DFT (PBEsol) run on Al (aluminum), (101̄1) surface slab, ca. 11 Å thick, outermost aluminum exchanged for copper finished: mean distance to the closest neighbouring atom = 2.575 Å, thickness between the outermost atoms = 8.417 Å, shortest interatomic distance between a substituted site and the remainder of the film = 2.508 Å
hybrid DFT (HSE06) run on Sr5Se4Te (space group I4/m), (001) surface, 9.4 Å film finished: mean distance to the closest neighbouring atom = 3.112 Å, slab thickness between the outermost nuclei = 6.784 Å, shortest interatomic distance = 3.075 Å
DFT (r2SCAN) run on rubidium nickel oxide Rb₃NiO₂ (space group P4₂/mnm, tetragonal), (100) face, 6.2 Å thick film finished: mean distance to the closest neighbouring atom = 2.184 Å, slab thickness between the outermost nuclei = 4.561 Å, shortest interatomic distance = 1.698 Å
DFT (r2SCAN) run on tungsten chromium boride WCrB (space group Immm, orthorhombic), (100) face, 9.1 Å thick film finished: mean distance to the closest neighbouring atom = 2.082 Å, slab thickness between the outermost nuclei = 7.621 Å, shortest interatomic distance = 1.746 Å
DFT (r2SCAN) run on Zr8Au (space group I4/mmm), (001) surface, 6.3 Å film finished: mean distance to the closest neighbouring atom = 2.997 Å, slab thickness between the outermost nuclei = 4.281 Å, shortest interatomic distance = 2.943 Å
DFT (r2SCAN) run on Rh₅Pd intermetallic (space group P4/mmm, tetragonal), (110) face, 5.7 Å thick film finished: mean distance to the closest neighbouring atom = 2.630 Å, slab thickness between the outermost nuclei = 3.849 Å, shortest interatomic distance = 2.606 Å
hybrid DFT (HSE06) run on Al₃As₂InP₂ (space group Cm, monoclinic), (010) face, 8.0 Å thick film finished: mean distance to the closest neighbouring atom = 2.386 Å, slab thickness between the outermost nuclei = 6.572 Å, shortest interatomic distance = 2.317 Å
DFT (PBEsol) run on RbLi2BiCl6 (space group R-3), (11-20) surface, 6.6 Å film finished: mean distance to the closest neighbouring atom = 2.456 Å, shortest interatomic distance = 2.243 Å
DFT (r2SCAN) run on AgAlSe₂ (silver aluminium selenide) (space group R3̄m, rhombohedral), (101̄0) face, 6.4 Å thick film finished: mean distance to the closest neighbouring atom = 2.432 Å, slab thickness between the outermost nuclei = 6.025 Å, shortest interatomic distance = 2.308 Å
hybrid DFT (HSE06) run on BaClN₃ (space group P2₁/m, monoclinic), (010) face, 6.7 Å thick film finished: mean distance to the closest neighbouring atom = 1.862 Å, slab thickness between the outermost nuclei = 5.457 Å, shortest interatomic distance = 1.154 Å
DFT (r2SCAN) run on BaBi₃ intermetallic (space group Pm3̄m, cubic), (311) face, 7.6 Å thick film finished: mean distance to the closest neighbouring atom = 3.301 Å, slab thickness between the outermost nuclei = 6.141 Å, shortest interatomic distance = 2.972 Å
HSE06+D3 run on Bi₂Sb₄SeTe₈ (space group Cm, monoclinic), two-dimensional structure, 1-layer finished: mean distance to the closest neighbouring atom = 2.968 Å, thickness between the outermost atoms = 7.463 Å, a-axis length = 4.256 Å, b-axis length = 22.15 Å
hybrid DFT (HSE06) run on BeZnTe2 (space group P3m1), (11-20) surface, 6.2 Å film finished: mean distance to the closest neighbouring atom = 2.444 Å, slab thickness between the outermost nuclei = 4.628 Å, shortest interatomic distance = 2.362 Å
r2SCAN+rVV10 run on tin platinum selenide Sn₂PtSe₆ (space group R3̄, rhombohedral), two-dimensional structure, 1-layer finished: mean distance to the closest neighbouring atom = 2.557 Å, thickness between the outermost atoms = 2.988 Å, a-axis length = 6.529 Å
DFT (r2SCAN) run on LaCuIn₂ intermetallic (space group Cmcm, orthorhombic), (001) face, 10.9 Å thick film finished: mean distance to the closest neighbouring atom = 2.839 Å, slab thickness between the outermost nuclei = 10.13 Å, shortest interatomic distance = 2.676 Å
DFT (r2SCAN) run on Ru2Rh (space group P-3m1), (10-11) surface, 9.2 Å film finished: mean distance to the closest neighbouring atom = 2.600 Å, slab thickness between the outermost nuclei = 8.512 Å, shortest interatomic distance = 2.564 Å
DFT (r2SCAN) run on LaYCu2 (space group Fm-3m), (110) surface, 5.0 Å film finished: mean distance to the closest neighbouring atom = 2.770 Å, slab thickness between the outermost nuclei = 3.320 Å, shortest interatomic distance = 2.755 Å
DFT (r2SCAN) run on Ti₂PtNiAl₂ intermetallic (space group P6̄m2, hexagonal), (112̄0) face, 4.3 Å thick film finished: mean distance to the closest neighbouring atom = 2.596 Å, slab thickness between the outermost nuclei = 2.706 Å, shortest interatomic distance = 2.550 Å
DFT (PBEsol) run on tantalum chromium aluminum carbide TaCrAlC, (101̄0) surface slab, roughly 8 angstroms thick, using the ordered phase's crystallographic axes, outermost aluminum atoms replaced by zirconium finished: mean distance to the closest neighbouring atom = 2.143 Å, thickness between the outermost atoms = 6.667 Å, shortest interatomic distance between a substituted site and the remainder of the film = 2.456 Å
DFT (PBEsol) run on lithium uranium nitride Li₂UN₂ (space group P3̄m1, trigonal), (112̄0) face, 8.6 Å thick film finished: mean distance to the closest neighbouring atom = 2.072 Å, slab thickness between the outermost nuclei = 7.058 Å, shortest interatomic distance = 1.980 Å
DFT (PBEsol) run on Fe2AgS3 (space group P21/c), (010) surface, 9.2 Å film (remark: doubtful) finished: mean distance to the closest neighbouring atom = 2.179 Å, slab thickness between the outermost nuclei = 9.383 Å, shortest interatomic distance = 2.083 Å
DFT (r2SCAN) run on MgAgCuIn intermetallic (space group F4̄3m, cubic), (110) face, 9.2 Å thick film finished: mean distance to the closest neighbouring atom = 2.745 Å, slab thickness between the outermost nuclei = 7.784 Å, shortest interatomic distance = 2.688 Å
DFT (r2SCAN) run on barium palladium germanide BaPdGe₃ (space group I4mm, tetragonal), (100) face, 9.1 Å thick film finished: mean distance to the closest neighbouring atom = 2.704 Å, slab thickness between the outermost nuclei = 7.083 Å, shortest interatomic distance = 2.437 Å
DFT (r2SCAN) run on lanthanum palladium germanide La₂PdGe₂ (space group C2/m, monoclinic), (010) face, 6.6 Å thick film finished: mean distance to the closest neighbouring atom = 2.707 Å, slab thickness between the outermost nuclei = 4.604 Å, shortest interatomic distance = 2.465 Å